r2SCAN+U gives rhombohedral barium nickel oxide (BaNi4O8) (R-3m) a mean Bader charge (Ba) of 1.70 e, a mean Bader charge (Ni) of 1.48 e and a mean Bader charge (O) of -0.95 e.

r2SCAN predicts that monoclinic F4 Mo1 O3 Ra2 (Cc) has a calculated band gap of 3.68 eV.

r2SCAN predicts that tetragonal Ca2 Ni4 P3 Si1 (P4mm) has an elastic constant (C11) of 236 GPa, an elastic constant (C12) of 47.5 GPa, an elastic constant (C13) of 80.3 GPa, an elastic constant (C33) of 214 GPa, an elastic constant (C44) of 91.3 GPa and an elastic constant (C66) of 52.3 GPa.

r2SCAN gives RbCu(CO3)2 (R-3) a hole mass (in the ab plane) of 2.6 m_e.

r2SCAN predicts that orthorhombic manganese iron cobalt phosphide (MnFe2CoP2) (Pmc21) has a states at the Fermi level of 0.17 per eV per atom.

r2SCAN predicts that orthorhombic La3Y intermetallic (Cmmm) has an interband ε2 (0.5 eV) of 104, an interband ε2 (0.75 eV) of 72, an interband ε2 (1 eV) of 54, an interband ε2 (1.25 eV) of 41, an interband ε2 (1.5 eV) of 30 and an interband ε2 (2 eV) of 22.

r2SCAN shifted to the HSE06 gap predicts that tetragonal Cu2 Fe1 Se4 Si1 (I-42m) has a calculated onset above band gap of 0.30 eV, an onset of direct absorption at 10 per μm of 2.57 eV, a direct absorption at 589 nm of 0.00 per μm and an efficiency of an ideal solar cell 0.5 μm thick by direct absorption of 13.7 %.

r2SCAN+rVV10 gives rhombohedral La4 S1 Te3 (R-3m) an elastic constant (C11) of 102 GPa, an elastic constant (C12) of 37.1 GPa, an elastic constant (C13) of 55.3 GPa, an elastic constant (C33) of 86.0 GPa, an elastic constant (C44) of 53.6 GPa and an elastic constant (C14) of -27.2 GPa.